Formula	Space group	Method	Magnitude of the O quadrupole coupling constant [MHz]	Highest nuclear quadrupole resonance frequency of oxygen [MHz]
orthorhombic RbNa2AgO2	Pnnm	r2SCAN meta-GGA	5.26	1.57